Computed values

## gas-phase dissociative ionization e⁻ + Ru(CO)3(tBu-dad) → Ru(CO)2(tBu-dad) + CO⁺ + 2 e⁻, tBu-dad: 1,4-di-tert-butyl-1,4-diazabutadiene
ωB97M-V//ωB97X-D3(BJ) results
remark: not checked against measurements; a ground state's spin is unsure
thermochemical reaction threshold ΔE(0 K): 15.42 eV

## dissociative electron attachment to gas-phase CuCl(py) yielding CuCl⁻ and pyridine, py: pyridine
r²SCAN-D4//ωB97X-D3(BJ) results
remark: not checked against measurements
thermochemical reaction threshold ΔE(0 K): 0.64 eV

## the gas-phase dissociative electron attachment e⁻ + SiH2(CF3) → SiH(CF3) + H⁻
r²SCAN-D4//ωB97X-D3(BJ) results
remark: not checked against measurements
thermochemical reaction threshold ΔE(0 K): 2.42 eV

## dissociative ionization of gaseous Co(O)H2 by electron impact to give rearranged Co(O)H⁺, neutral H and 2 outgoing electrons
CCSD(T)//ωB97X-D3(BJ) results
remark: not checked against measurements; some of this molecule's thresholds have a large triples correction; spin-contaminated; a species has a lower, rearranged form; the neutral has a lower form
thermochemical reaction threshold ΔE(0 K): 8.40 eV

## dipolar dissociation (DD) channel e⁻ + SbH2(NCO) → H⁻ + [SbH(NCO)]⁺ + e⁻ (gas phase)
ωB97M-V//ωB97X-D3(BJ) results
remark: not checked against measurements
thermochemical reaction threshold ΔE(0 K): 10.19 eV

## AsH2⁺ + NH2⁻ channel in the electron-impact ion-pair dissociation of gas-phase AsH2(NH2)
CCSD(T)//ωB97X-D3(BJ) results
remark: not checked against measurements
thermochemical reaction threshold ΔE(0 K): 11.31 eV

## the gas-phase dissociative electron attachment e⁻ + SiBrI3 → SiI3 + Br⁻
r²SCAN-D4//ωB97X-D3(BJ) results
remark: not checked against measurements
thermochemical reaction threshold ΔE(0 K): 0.13 eV

## gas-phase dissociative ionization e⁻ + AlMe2(nPr) → AlMe2 + nPr⁺ (rearranged) + 2 e⁻
B2GP-PLYP-D3(BJ)//ωB97X-D3(BJ) results
remark: not checked against measurements
thermochemical reaction threshold ΔE(0 K): 10.44 eV

## gas-phase dissociative ionization e⁻ + SiMe2I2 → SiMeI2⁺ + CH3 + 2 e⁻
ωB97M-V//ωB97X-D3(BJ) results
remark: not checked against measurements
thermochemical reaction threshold ΔE(0 K): 10.76 eV

## the gas-phase dissociative ionization e⁻ + CoBr3 → CoBr2⁺ + Br + 2 e⁻
ωB97M-V//ωB97X-D3(BJ) results
remark: not checked against measurements; a ground state's spin is unsure
thermochemical reaction threshold ΔE(0 K): 11.48 eV

## gas-phase ion-pair formation e⁻ + CoCp(N2) → Co(N2)⁺ + Cp⁻ + e⁻
PBE0-D3(BJ)//ωB97X-D3(BJ) results
remark: not checked against measurements
thermochemical reaction threshold ΔE(0 K): 8.69 eV

## the gas-phase dissociative electron attachment e⁻ + SnF3Br → SnF3⁻ + Br
B2GP-PLYP-D3(BJ)//ωB97X-D3(BJ) results
remark: not checked against measurements
thermochemical reaction threshold ΔE(0 K): -1.15 eV

## gas-phase dissociative ionization e⁻ + NHtBu → tBu + NH⁺ + 2 e⁻, parent molecule: tert-butylaminyl radical
PBE0-D3(BJ)//ωB97X-D3(BJ) results
remark: not checked against measurements; a ground state's spin is unsure
thermochemical reaction threshold ΔE(0 K): 16.90 eV

## gas-phase electron-impact dissociative ionization Mo(N2) + e⁻ → Mo⁺ + N2 + 2e⁻
B2GP-PLYP-D3(BJ)//ωB97X-D3(BJ) results
remark: not checked against measurements
thermochemical reaction threshold ΔE(0 K): 6.99 eV

## dissociative electron attachment to gas-phase MoOBr yielding MoBr⁻ + O
CCSD(T)//ωB97X-D3(BJ) results
remark: not checked against measurements; some of this molecule's thresholds have a large triples correction
thermochemical reaction threshold ΔE(0 K): 4.94 eV

## gas-phase DEA reaction BH2(CF3) + e⁻ → BH(CF3) + H⁻
ωB97M-V//ωB97X-D3(BJ) results
remark: not checked against measurements
thermochemical reaction threshold ΔE(0 K): 3.85 eV

## the gas-phase dissociative ionization e⁻ + Si(OMe)3(OEt) → Si(OMe)2(OEt)⁺ + OCH3 + 2 e⁻
r²SCAN-D4//ωB97X-D3(BJ) results
remark: not checked against measurements
thermochemical reaction threshold ΔE(0 K): 11.07 eV

## gas-phase DEA reaction GeFI3 + e⁻ → GeI3 + F⁻
PBE0-D3(BJ)//ωB97X-D3(BJ) results
remark: not checked against measurements
thermochemical reaction threshold ΔE(0 K): 1.37 eV

## gas-phase dissociative ionization e⁻ + HtBu-amd → tBu-amd + H⁺ + 2 e⁻, parent molecule: N,N'-di-tert-butylacetamidine
B2GP-PLYP-D3(BJ)//ωB97X-D3(BJ) results
remark: this method's mean absolute error is over its lab check's limit
thermochemical reaction threshold ΔE(0 K): 17.79 eV

## gas-phase ion-pair formation e⁻ + Hacnac → CH3C(O)CHC(CH3)NH⁻ + CH3⁺ + e⁻, parent molecule: 4-methylamino-3-penten-2-one
B2GP-PLYP-D3(BJ)//ωB97X-D3(BJ) results
remark: not checked against measurements
thermochemical reaction threshold ΔE(0 K): 10.73 eV

## gas-phase DEA reaction MnH(CO)3 + e⁻ → Mn(CO)3 + H⁻
CCSD(T)//ωB97X-D3(BJ) results
remark: not checked against measurements; some of this molecule's thresholds have a large triples correction; a ground state's spin is unsure; spin-contaminated
thermochemical reaction threshold ΔE(0 K): 1.87 eV

## gas-phase ion-pair formation e⁻ + WF5(NHMe) → WF4(NHMe)⁺ + F⁻ + e⁻
B2GP-PLYP-D3(BJ)//ωB97X-D3(BJ) results
remark: not checked against measurements
thermochemical reaction threshold ΔE(0 K): 9.23 eV

## gas-phase DEA reaction MgHCl + e⁻ → MgCl + H⁻
PBE0-D3(BJ)//ωB97X-D3(BJ) results
remark: not checked against measurements
thermochemical reaction threshold ΔE(0 K): 2.17 eV

## dissociative electron attachment to gas-phase MoClBr2 yielding MoClBr⁻ + Br
ωB97M-V//ωB97X-D3(BJ) results
remark: not checked against measurements
thermochemical reaction threshold ΔE(0 K): 0.73 eV